Calculated properties

Q: What does DD-RSH-CAM give for Bi on the Se site (Bi_Se) in orthorhombic germanium(II) selenide (remark: may be too deep; spin-orbit coupling matters here, and is left out; a charge may not be stable; a less sure level; this method missed its lab check)?
A: The transition level ε(+/0) measured from the VBM is 0.25 eV and the donor ionization energy (+/0) is 1.05 eV.

Q: What does r2SCAN+rVV10//rev-vdW-DF2 give for N2 on Mo(110) precovered with 1.7 ethylbenzene molecules per nm² (1.75 nm² cell, PhEt: ethylbenzene) (remark: the same calculation in rev-vdW-DF2 missed its lab check on clean surfaces; the search may have missed a lower arrangement of the layer)?
A: The adsorption energy E_ads (negative = bound) is -1.85 eV.

Q: What does r2SCAN+rVV10 on r2SCAN geometries give for the recoil ejection of MoCl2 from the surface of monolayer MoS2 containing Cl_S substitutional defects at 2.9 nm⁻² (kick along the outward normal to the group MoCl2 as a whole with ligands that it shared with its neighbours, which has 4 Mo-S and 4 Cl-Mo bonds to the surface and whose Mo lies 1.90 Å below the highest atom, 1.40 nm² cell at 0 K) (remark: not checked against measurements)?
A: The E_removal (neutral MoCl2 to infinite separation, unrelaxed) is 10.52 eV.

Task: estimate the r²SCAN result for an O atom (bonded to 3 Ga; 2.71 Å from the defect) at an O vacancy holding one H (charge +1; as H on metal; the missing O was bonded to 4 Ga; nearest metals Ga at 1.9 Å, Ga at 2.1 Å, Ga at 2.5 Å, Ga at 2.7 Å and Ga at 3.0 Å) in a-InGaO (In:Ga = 1:5) (remark: not checked against measurements; a learned potential made the glass; the structure isn't a minimum in HSE06; includes a lasting rearrangement of the glass; without the cell's charged background, about 0.2 eV higher per unit of positive charge; with the core hole its sign may differ).
Answer: initial-state O 1s core-level shift (CLS) from the mean O binding energy in the defect-free film 0.19 eV and initial-state O 1s core-level shift (CLS) from the same atom's binding energy in the pristine structure 0.00 eV

Task: estimate the rev-vdW-DF2 result for the reaction Zr(CH3)2Cp2(g) + 2 SiH4(g) → ZrSi2(s) + 6 C2H4(g) (remark: this method missed its lab check, putting depositions too far uphill).
Answer: reaction energy (electronic) 0.80 eV, ΔG_rxn (200 °C, each gas at 1 bar) -1.13 eV, ΔG_rxn (300 °C, each gas at 1 bar) -1.61 eV and ΔG_rxn (400 °C, each gas at 1 bar) -2.07 eV

Task: estimate the r2SCAN on HSE06 geometries result for the Ta–N complex (Ta_Hf–N_i) in monoclinic hafnium(IV) oxide (No. 14) (charge -3, spin 1/2, about C1 symmetry, nucleus: O with 1 Ta at 2.00 Å and 2 Hf at 2.03 Å, 2.0 Å from the atom with the most spin) (remark: in a test radical the isotropic part was over 25% off the all-electron value).
Answer: isotropic ¹⁷O HFCC -4.56 MHz and axial component of the ¹⁷O hyperfine tensor, (A∥ − A_iso)/2 -3.49 MHz

Q: What does RPBE on rescaled r2SCAN geometries give for an additional F atom in a-Ta4N (in one cell, at the highest saddle of the easiest endless path, with nearby atoms Ta 1.99, Ta 2.02, Ta 2.07 Å away, without zero-point energy) (remark: not checked against measurements; a most stable site has a host atom moved to another place, and a lower one may have been missed; for H in metallic glasses such barriers are mostly above the measured ones; a learned potential made the glass)?
A: The diffusion activation energy is 2.09 eV.

Task: estimate the rev-vdW-DF2 result for the band of the Si-Cl stretch of Cl bonded to Si (mixed with the Ru-Si stretch of Si bonded to three Cl and Ru; one mode per cell) at the reacting site after the step SiCl4 → SiCl3* + Cl* on clean Ru(0001) surface (1.0 nm² cell) (remark: such values missed their lab check in r2SCAN+rVV10; the product may have lower forms).
Answer: ω_harm 536 cm^-1